Calculations on CuCdGe2O6 (R3, #146) with LDA (remark: doubtful: the run may have ended in a false, metastable or unconverged electronic or spin state) yield a magnetic moment of 0.0 μ_B/atom. Calculations on rhombohedral BiFeO3 (R3c) (+0.75% biaxial strain in the (0001) plane) with GGA-PBEsol yield a magnetic moment of 0.0 μ_B/atom. As measured, BiFeO3 (perovskite) has a saturation moment per atom of 0.01 μB (in a saturating field, 5 K, weak ferromagnetism of canted antiferromagnet, epitaxial film, SQUID magnetometry).